First-principles data

We ran r2SCAN+rVV10 on the etch step (*Ge)(*Si)SiCl2 + Cl2(g) → (*Si)SiCl3 + *GeCl (Cl2 breaking the Si-Ge back bond; once the site has reacted with 1 Cl2; Ge in place of one of the site's Si neighbours) on Si(100)-(2×1), with one Cl on each dimer atom (1.18 nm² cell) (remark: includes the strain of a crowded layer) and found that its Si-Cl separation at the saddle point (bond formed in the reaction) is 4.51 angstrom, its Ge-Cl separation at the saddle point (bond formed in the reaction) is 3.05 angstrom, its r‡(Cl-Cl), bond cleaved in the reaction is 2.05 angstrom, its silicon-germanium distance in the transition-state geometry, for the bond that breaks is 2.60 angstrom and its lower bound on ν‡, the imaginary frequency at the saddle point is 51 cm-1.